Crystal; Space group; System; Method; Remark; Result
trigonal V2BaF6 (11-20) surface; #162; 11.0 Å slab; DFT-HSE06; not the ground state; calculated electronic band gap 2.69 eV
trigonal PbB2O3F2; #157; neutral copper interstitial, cell size N_atoms = 24; r²SCAN50; -; "calculated largest spacing between adjacent energy levels near the Fermi level 4.260 eV; calculated energy gap between occupied and unoccupied states 3.012 eV; total spin magnetic moment of the cell 1 μ_B; largest atomic spin magnetic moment 0.385 μ_B"
orthorhombic ordered Sn0.0625Si0.9375; #25; -; OFR2; -; "calculated largest spacing between adjacent energy levels near the Fermi level 0.408 eV; calculated energy gap between occupied and unoccupied states 0.408 eV"
Sc2Ir; Fd-3m; Co substituting for Ir, 1 in 8; vdW-DF-cx; doubtful: it includes the strain energy of another functional's geometry; energy of substitution 1.59 eV